Calculated properties

Calculations on SrSnSe2 (R-3m) with GGA-PBEsol yield an incompressibility of 50 GPa.

Calculations on BaLaGa4 (P6/mmm) with PET-OMat-S (machine-learned potential) yield a stiffness matrix element C44 of 27.80 GPa, a Poisson's ratio νH in the Hill approximation of 0.207, a polycrystalline P-wave velocity of 3.960 km/s, a vt (polycrystal) of 2.406 km/s and an elastic-constant Debye temperature TD of 264.4 K.

Calculations on Lu2ZnTiO6 (R-3) with r²SCAN+D3(BJ)-ATM yield a V/N of 11 Å³/atom.

Calculations on TaW2N3 (R32) with PET-OMAD-S (machine-learned potential) yield a shear modulus (VRH average) of 157.2 GPa, an isotropic Young's modulus in the Voigt–Reuss–Hill (VRH) scheme of 410.3 GPa, a maximum zone-centre vibrational frequency of the computational cell of 526.1 1/cm, a WN–TaN mixing energy (P-6m2 endmembers as reference) of -31.38 meV per atom, a Poisson's ratio νH in the Hill approximation of 0.305 and a polycrystalline P-wave velocity of 5.938 km/s.

Calculations on SnGe9Si2 (P3m1) with HSE03 yield a calculated band-gap energy of 0.0 eV.

Calculations on MgCu2SiSeTe3 (Cm) (+1.5% biaxial strain in the (001) plane) with HSE yield a calculated Eg (direct) of 1.599 eV, a strain energy per atom of 2.361 meV per atom and a mean in-plane normal stress in the tension-positive convention of 0.935 GPa.

With HISS, we obtain for Hg2PbSSe2 (P3m1) a calculated Eg (direct) of 0.932 eV and a mh* (harmonic average over directions) of 0.264 m_e.

Calculations on PdCu (R-3m) (on the lattice of PdAg) with r²SCAN yield a mean nearest-neighbour (NN) spacing of 2.824 Å and an average Cu-site bond length (12 nearest neighbors) of 2.825 Å.

Calculations on Pb3Zn2S2Te3 (Cm) with MACE-MPA-0 (machine-learned potential) yield an incompressibility of 16 GPa.

With PET-OMat-S (machine-learned potential), we obtain for ordered In0.4Ga0.2Al0.4Sb (Imm2) a ΔHf of -0.1 eV per atom.

With DD-RSH-CAM, we obtain for Ge3N4 (I-43d) a calculated band-gap energy of 4.0 eV.

With non-SCC DFTB (tight binding), we obtain for SiO2 (silicon(IV) oxide) (C2221) (+3.6% shear strain between [100] and [010]) a strain energy per atom of 1.311 meV per atom and a shear stress of 0.853 GPa.

Calculations on Cr3Si-type Ti3Pt (+2% biaxial strain in the (111) plane) with MEAM (force field) yield a strain energy per atom of 6.165 meV per atom and a mean in-plane normal stress in the tension-positive convention of 2.952 GPa.

Calculations on VAu4 (I4/mmm) with PBEsol+DMFT yield a long-time d-shell moment in the paramagnet (maximum over sites) of 1.559 μB, an instantaneous d-shell moment (maximum over sites) of 2.434 μB and a quasiparticle mass renormalisation of 2.380.

With HSE, we obtain for ordered Mg0.25Cd0.25Hg0.5Se (I-42m) (-0.8% uniaxial strain along [100]) a lowest optical phonon frequency at Γ (imaginary shown as negative) of 26.37 1/cm.

Calculations on ordered Zr0.5Hf0.5V2 (F-43m) with r²SCAN yield a lowest optical phonon frequency at Γ (imaginary shown as negative) of -86.95 1/cm.

With PBEsol on HSE06 bands+SOC, we obtain for ordered YSc0.5In0.5N2 (Pmmm) a direction-averaged μe at 300 K of 320.9 cm2/V·s.

With SevenNet-l3i5 (machine-learned potential), we obtain for Lu2In (P63/mmc) (on the lattice of Y2In) (remark: without LO-TO splitting) a highest Γ-point phonon frequency of 95 1/cm.

Calculations on Na7TaO6 (R3) with MACE-MPA-0+D3(BJ) (machine-learned potential) yield a V/N of 13 Å³/atom.

With GGA-PBEsol, we obtain for ordered Cs0.5Li0.5S (Imm2) a V/N of 35 Å³/atom.

With GGA-PBEsol, we obtain for ordered MgMnSe0.5Te1.5 (P-4m2) (remark: not the ground state) a shear modulus (VRH average) of 11.41 GPa, an isotropic Young's modulus in the Voigt–Reuss–Hill (VRH) scheme of 31.42 GPa, a stiffness matrix element C11 of 63.06 GPa, a stiffness matrix element C12 of 29.55 GPa, a stiffness matrix element C13 of 37.59 GPa and a stiffness matrix element C33 of 48.57 GPa.

With GGA-PBEsol, we obtain for Hg2Zn5S5Te2 (R3m) an incompressibility of 61 GPa.

Calculations on ordered W0.5Mo0.5Si (Imm2) with r²SCAN+D3(BJ)-ATM+SOC yield a ΔHf of -0.2 eV per atom.

With r²SCAN, we obtain for RuCo3 (R-3m) a total magnetic moment per atom of 1.6 μB per atom.